DFT results

- Fe₃MnSi₄ in Im3̄m: r²SCAN volumetric mass density 6.81 g/cm³, formation energy with respect to competing phases 54 meV per atom, energy of cohesion 4.74 eV per atom, total density of states (TDOS) at E_F 0.42 per eV per atom